First-principles data

## pristine am-InGaZnO4 surface, surface Ga atom (bonded to 3 O, and to Cl of the adsorbate; 1.9 Å below the adsorbate-free surface's top heavy atom) beside reacted BCl3 (split into BCl2 (on O and Zn) and Cl (on Ga)), surface coverage 0.86 nm⁻²
PBEsol ΔSCF on r2SCAN+rVV10 geometries results
remark: its lab check passed, but had no case like this; one small patch, and a learned potential made the glass; its calibration, in a metal, may not carry over; other products may be lower
Ga 2p3/2 binding energy (referenced to the vacuum level of the adsorbate-free surface, calibrated to one measured line): 1123.07 eV

## GaN(10-10), with one F on each top Ga and one H on each top N, surface Ga atom (bonded to F and 3 N; 1.6 Å below the surface's top heavy atom; one of 6 alike)
r2SCAN ΔSCF on r2SCAN+rVV10 geometries results
remark: its lab check passed, but had no case like this; its calibration, in a metal, may not carry over
Ga 2p3/2 BE (vs. E_vac, one-point calibration to experiment): 1123.90 eV